Computed values

compound & system & functional & remark & ²H quadrupole coupling C_Q (eQV_zz/h) [MHz] & asymmetry η$_{Q}$ of the quadrupole coupling tensor \\
\hline
amorphous-phase InGaZnO$_{4}$ & H atom (neighbours Ga at 1.60 Å (which has 3 O), Zn at 2.01 Å (4 O); nearest O at 2.53 and 2.63 Å) at interstitial H (charge -1; as H on metal; nearest metals Ga at 1.6 Å, Zn at 2.0 Å, Ga at 2.8 Å, In at 3.0 Å and Ga at 3.3 Å) & HSE06 on r²SCAN geometries & such values missed their lab check, which had only other elements; a learned potential made the glass; usually not the lowest form at this charge; includes a lasting rearrangement of the glass & 0.071 & 0.15 \\